Crystal & System & Method & Remark & Spring constant for stretching between nitrogen and the closest boron atom [eV/Å²] & Spring constant for stretching between nitrogen and the closest phosphorus atom [eV/Å²] & Radial N–P force constant k$_{r}$ (2nd closest neighbouring P atom) [eV/Å²] & Radial N–B force constant k$_{r}$ (2nd closest neighbouring B atom) [eV/Å²] \\
\hline
zinc blende BP & N interstitial defect (N$_\text{i}$), net charge -1 e & GGA-PBEsol & from a small supercell, whose images affect the defect strongly; rough, as an atom is too loosely held to be harmonic & 30.9 & 35.2 & 0.9 & 2.6 \\